* ScInS₃ (No. 11): DD-r2SCANH theoretical E_g (direct) 3.341 eV
* Mg₂PbO₄ (No. 227): PBEsol+U theoretical E_g (direct) 0.605 eV